First-principles data

With r2SCAN, we obtain for the Ru-Rh compound Ru3Rh (space group P-6m2) a plasma frequency ωp of 7.59 eV, a Fermi-surface rms average of vF of 6.12 ×10⁵ m/s, a bulk resistivity × electron mean free path of 5.49 ×10⁻¹⁶ Ω m², a ħω_p,min of 6.33 eV, a plasma frequency along the direction where it is highest of 8.15 eV and a product of resistivity and electron mean free path along the most favourable axis of 4.79 ×10⁻¹⁶ Ω m².
Calculations on the Hf-Rh-Pd compound Hf5Rh6Pd (space group Immm) with r2SCAN yield a Vzz(Pd) of -4.12 ×10²¹ V/m², a η of the EFG at Pd of 0.94, a magnitude of the Pd quadrupole coupling constant of 65.7 MHz and a Pd NQR frequency ν_NQR (highest line) of 17.6 MHz.